* C3H3BrN2O3 [P21/m]: LDA hole mass (harmonic mean over directions) 2.339 m_e
* H2CdF4 [C2/m, No. 12], at 7.5 GPa: LDA volume 9 Å³/atom